Computed values

Ag4BrCl2F in Pmn21 was studied in r²SCAN+rVV10 shifted to the HSE06 gap, where its n(0) equals 2.09, its high-frequency relative permittivity equals 4.37, its refractive index n (λ = 589 nm) equals 2.17, its birefringence in the long-wavelength limit equals 0.060, its birefringence value (Δn) at λ = 589 nm equals 0.079 and its optical absorption edge at 1 μm⁻¹ (direct transitions only) equals 3.42 eV.